First-principles data

- rhombohedral ordered Ge0.5Si0.5C [R3m], at 10 gigapascals: HSE06 hybrid DFT calculated smallest direct gap 2.938 eV
- trigonal BaMg2O3 [P-3m1]: DD-r²SCANH calculated band-gap energy 3.63 eV
- tetragonal NbPt [P4/mmm]: DFT (PBEsol) E_f -0.68 eV per atom
- tetragonal CoO [P42/mmc]: r2SCAN meta-GGA (remark: doubtful: it relaxed to a cell whose proportions differ from the given one's by over 8%) D(E) averaged from about 0.2 eV below to about 0.2 eV above E_F 0.673 states/eV per atom, mean magnitude of the group velocity on the Fermi surface 1.160 10⁵ m/s, spin polarisation in the vicinity of the Fermi level -95.56 %, maximum local spin moment 1.031 μ_B [experimental value: CoO (rock salt, Fm-3m): ordered moment = 3.8 μB (for Co)]
- hexagonal Zr4GaN2S [P-6m2]: r2SCAN meta-GGA D(E) averaged from about 0.2 eV below to about 0.2 eV above E_F 0.371 states/eV per atom
- rhombohedral CaCu3 [R-3m]: PET-OMat-S (machine-learned potential) average volume per atom 18.2 Å³ per atom
- ZrCuIn5 [P4/mmm]: r2SCAN meta-GGA average volume per atom 21.8 Å³ per atom
- trigonal Cd8S3SeTe4 [P3m1]: DFT (PBEsol) G_VRH 14.00 GPa, VRH-averaged elastic modulus E 38.24 GPa, elastic constant C11 66.55 GPa, elastic constant C12 39.56 GPa, elastic constant C13 33.88 GPa, elastic constant C33 79.12 GPa
- NaSbSe2 [R3m]: r²SCAN-L E_f -0.66 eV per atom
- TaW3 [Immm], +1% biaxial strain in the (001) plane: HSE06 hybrid DFT calculated band-gap energy 0.00 eV
- rhombohedral Ba2PtCu [R3m]: SevenNet-0 (machine-learned potential) E_f -0.59 eV per atom
- zinc-blende CdS [F-43m]: GLLB-SC calculated band-gap energy 2.29 eV [experimental value: band gap = 2.42 eV (sphalerite, 298 K)]